Simulation summary

MnNbSi2 [P21], +1.6% uniaxial strain along [010] by DFT (PBEsol) -> theoretical electronic band gap 0.00 eV
Hg2AsCl [P3m1] by HSE06 hybrid DFT -> theoretical electronic band gap 0.00 eV